Computed values

cubic Ag1 Ta3 in Pm-3m, cubic
functional: DFT-PBE
mean atomic volume: 18.0 Å³/atom

trigonal Mg1 Pb5 Se3 Te3 in P3m1, trigonal
functional: optB86b-vdW
mean atomic volume: 38.7 Å³/atom

ZnSiN2 in P3m1, at 9 GPa
functional: MACE-MPA-0 (machine-learned potential)
mean atomic volume: 10.3 Å³/atom

tetragonal Cd1 H4 Pb1 in P4/mmm, tetragonal, at 8 GPa
functional: DFT-PBE
mean atomic volume: 11.3 Å³/atom